Simulation summary

PET-OMat-S (machine-learned potential) predicts that a neutral Au vacancy in NbAu2 (I4/mmm) (27-atom cell, Nb-rich) has a ΔE_f of 1.22 eV. DFT-HSE06 gives a neutral Sb vacancy (site 1 of 3) in Ca2Rh3CuSb4 (P-4m2) (30-atom cell, from the pure elements) (remark: doubtful: it includes the strain energy of another functional's geometry) a ΔE_f of 2.04 eV. DFT-r2SCAN gives the neutral Pb self-interstitial in Sn2PbCs2Te4 (C2/m, No. 12) (pure-element reservoirs, 27-atom supercell) a ΔE_f of 1.30 eV. DFT-PBEsol gives a neutral W vacancy (site 1 of 2) in TaNbW2Se8 (P3m1) (36-atom cell, from the pure elements) (remark: doubtful: it includes the strain energy of another functional's geometry) a ΔE_f of 4.94 eV. DFT-r2SCAN gives the neutral N interstitial in Pd9VTa2 (P4/mmm, No. 123) (pure-element reservoirs, 24-atom supercell) (remark: not the ground state; doubtful) a ΔE_f of 0.61 eV. PET-OMAD-S (machine-learned potential) gives a neutral Te antisite on the Zn site (site 2 of 2) in ZnHgTe2 (C222, No. 21) (pure-element reservoirs, 24-atom supercell) a ΔE_f of 2.16 eV. DFT-HSE06 predicts that a neutral Ti vacancy in Ti2CSb (R-3m, No. 166) (pure-element reservoirs, 28-atom supercell) (remark: doubtful: it includes the strain energy of another functional's geometry) has a ΔE_f of 2.94 eV. DFT-r2SCAN gives a neutral Ga vacancy (5-fold site) in Al4Ga3MgBa2 (P-4m2, No. 115) (pure-element reservoirs, 30-atom supercell) a ΔE_f of 2.12 eV. DFT-PBEsol gives a neutral In interstitial in In8P5As3 (P3m1) (48-atom cell, from the pure elements) (remark: doubtful) a ΔE_f of 2.02 eV. DFT-HSE06 gives the neutral O interstitial in ZnCd3S4 (Amm2, No. 38) (pure-element reservoirs, 32-atom supercell) (remark: doubtful: it includes the strain energy of another functional's geometry) a ΔE_f of -0.04 eV. DFT-r2SCAN predicts that a neutral Nb vacancy (next to 6 N) in Nb2CN (P-6m2, No. 187) (pure-element reservoirs, 32-atom supercell) has a ΔE_f of 3.27 eV. r2SCAN+D3(BJ)-ATM gives a neutral Hf vacancy in TiZr2HfN4 (C2/m, No. 12) (pure-element reservoirs, 32-atom supercell) a ΔE_f of 2.73 eV. DFT-HSE06 gives a neutral Ca vacancy in CaGeO3 (R-3, No. 148) (pure-element reservoirs, 40-atom supercell) (remark: doubtful: it includes the strain energy of another functional's geometry) a ΔE_f of 9.70 eV. OFR2 predicts that the neutral Zr self-interstitial in ZrYP2 (R-3m, No. 166) (pure-element reservoirs, 28-atom supercell) (remark: doubtful: it includes the strain energy of another functional's geometry) has a ΔE_f of 4.70 eV. DFT-HSE06 predicts that a neutral Ga vacancy (site 2 of 3) in Ga8PtY2 (P4/mmm, No. 123) (pure-element reservoirs, 33-atom supercell) (remark: doubtful: it includes the strain energy of another functional's geometry) has a ΔE_f of 1.05 eV. DFT-PBEsol gives the neutral La self-interstitial in YLa3Ba4Te8 (R-3m, No. 166) (pure-element reservoirs, 32-atom supercell) a ΔE_f of 2.84 eV. DFT-HSE06 predicts that a neutral As vacancy in Cu3Fr3As2 (R-3m, No. 166) (pure-element reservoirs, 32-atom supercell) (remark: doubtful: it includes the strain energy of another functional's geometry) has a ΔE_f of 3.12 eV. MACE-MPA-0 (machine-learned potential) gives the neutral O interstitial in Sn2CaSb (P4/mmm, No. 123) (pure-element reservoirs, 32-atom supercell) a ΔE_f of -2.27 eV. DFT-PBEsol predicts that the neutral C interstitial in Cu4La3P4 (Immm, No. 71) (pure-element reservoirs, 33-atom supercell) has a ΔE_f of 2.50 eV. AM05 gives a neutral Pt vacancy (next to 4 Mg and 8 Pt) in AlPt6Mg (P4/mmm, No. 123) (pure-element reservoirs, 32-atom supercell) a ΔE_f of 2.15 eV. DFT-r2SCAN predicts that a neutral Ba vacancy (13-fold site) in Bi2Ba5O2 (P4/mmm, No. 123) (pure-element reservoirs, 36-atom supercell) (remark: doubtful) has a ΔE_f of 3.52 eV. DFT-HSE06 predicts that a neutral Ni antisite on the Si site (next to 8 Co and 2 Ni) in NiCo3Si2 (Pmn21, No. 31) (pure-element reservoirs, 24-atom supercell) (remark: doubtful: it includes the strain energy of another functional's geometry) has a ΔE_f of 1.39 eV. PET-OMat-S (machine-learned potential) gives a neutral Cl vacancy in CaInClBr2 (Cmcm) (30-atom cell, from the pure elements) (remark: doubtful: it includes the strain energy of another functional's geometry) a ΔE_f of 3.87 eV. DFT-HSE06 predicts that a neutral O vacancy in CdMgO2 (I-42d, No. 122) (pure-element reservoirs, 32-atom supercell) has a ΔE_f of 3.74 eV.